First-principles data

Q: What does RPBE on r2SCAN geometries give for dissolved Ru in cubic Cu (Fm-3m, cubic) (remark: the same calculation in r2SCAN missed its lab check on differences between solutes)?
A: The equilibrium activation energy of diffusion by vacancies, from its most stable site is 2.12 eV.